r2SCAN-D4//ωB97X-D3(BJ) predicts that neutral loss of CF3 on electron ionization of gaseous W(CF3)Cl5 (products: WCl5⁺ + CF3 + 2 e⁻) (remark: not checked against measurements) has a thermochemical threshold energy at 0 K of 9.33 eV. DLPNO-CCSD(T)/CBS//B3LYP-D4 plus ωB97M-V/SMD solvation gives aqueous-phase Si–Br scission of SiH3-Br by the HF2⁻ ion (1 M etchant, 3 more waters treated explicitly, associative channel) (remark: this method missed its lab check) a Gibbs energy of the reactant complex relative to the separated reactants (25 °C) of 30.5 kJ/mol, a Gibbs energy of the intermediate relative to the separated reactants (adduct, 25 °C) of -22.9 kJ/mol and a Gibbs energy of the product complex relative to the separated reactants (25 °C) of -47.5 kJ/mol.